[r2SCAN+rVV10] Bi(BF4)F2 in P21 (remark: without LO-TO splitting): top optical phonon = 1203 cm-1
[r²SCAN] LaTh2NiSi in Amm2: largest atomic moment = 0.17 μB, magnetisation = 0.00 T, size of the spin polarisation at Fermi level = 0.0 %
[r2SCAN, harmonic] LuNiSi3 in Cmmm, element: Ni: lowest optical phonon at Γ (negative if imaginary) by r2SCAN = 81 cm⁻¹, highest phonon at Γ without the LO shift by r2SCAN = 483 cm⁻¹, lowest phonon among the waves that double the cell (negative if imaginary) by r2SCAN = 53 cm⁻¹, most imaginary phonon (negative, or 0 if there is none) by r2SCAN = 0 cm⁻¹, top of the phonon spectrum by r2SCAN = 484 cm⁻¹, mean phonon frequency by r2SCAN = 249 cm⁻¹
[r²SCAN] K2PdCl4 in P4/mmm: mean electron mass = 1.26 m_e
[r²SCAN] Zr6RuTe2 in P-62m: density = 7.69 g/cm³, energy above competing phases = 1 meV/atom, cohesive energy = 5.66 eV/atom, states at Fermi level = 0.67 per eV per atom
[HSE] Li2MgGeS4 in Pmn21: calculated least direct gap = 3.91 eV
[r2SCAN, of the electrons alone, at long wavelengths] Na3VO4 in Pmn21: birefringence = 0.020, refractive index = 1.601
[optB86b-vdW] PdSc2RuTe2 in P-4m2: volume = 21 Å³/atom